r²SCAN run on Sr2CoPtO6 (100) (space group I4/m, No. 87), 7.9 Å film finished: magnetic moment = 0.5 μB/atom
GGA-PBEsol run on HfTi4NbN6 (space group Pm), Sn substituting for Ti (site 4 of 4), 1 in 8 finished: density of states within about 0.4 eV of the Fermi level = 0.397 states/eV per atom